Simulation summary

DFT-PBEsol run on Ca4SeS5 (Cm) (remark: without LO-TO splitting) finished: highest zone-center phonon = 383 cm⁻¹
DFT-PBEsol run on monoclinic Cu2GeS3, -0.75% isotropic strain within the (001) plane finished: energy relative to the unstrained cell = 1.091 meV/atom, mean in-plane stress, positive in tension = -1.307 GPa